Simulation summary

formula	case	functional	remark	result
Si4O5N2/Si(001) interface	Si dangling bond (backed by three Si, a model of the Pb1 centre) near the interface, 1.0 Å into the Si from interface 2, total charge 0, reaction: among the atoms of Si-F + H2O, a step that breaks Si-F and Si-O and forms Si-O and Si-F	HISS	one path at one site in one model; not checked against measurements	IS energy vs. isolated neutral passivated site + H2O(g) -0.20 eV; E_final − [E(isolated neutral passivated site) + E(H2O, gas)] 0.76 eV
V_O near the a-ZrO2/a-Al2O3 interface	5.7 Å into the amorphous ZrO2 from interface 1, at a site bonded to 3 Zr	HSE06	one site in one model; shallow levels aren't counted; a lower structure may be missing	stable charge state at the VBM of amorphous ZrO2 2 e; defect charge state with the Fermi level at the conduction band edge of amorphous ZrO2 0.00 e
the gas-phase dissociation BH3(thf) → BH3 + THF	thf: tetrahydrofuran	PBE0-D3(BJ)//ωB97X-D3(BJ)	not checked against measurements	BDE at 0 K 0.90 eV
amorphous InGaZnO4 of low density (4.75 g/cm³)	Ga atom (bonded to 4 O; 3.92 Å from the defect) at an O vacancy (charge 0; the missing O was bonded to 1 Ga and 2 Zn; nearest metals Ga at 1.5 Å, Zn at 1.7 Å, Zn at 2.8 Å, In at 3.1 Å and Ga at 3.6 Å)	r2SCAN	not checked against measurements; a learned potential made the glass; with the core hole its sign may differ	initial-state Ga 1s binding energy relative to the average for gallium in the defect-free film 0.12 eV; defect-induced initial-state shift in the Ga 1s binding energy of the same atom -0.10 eV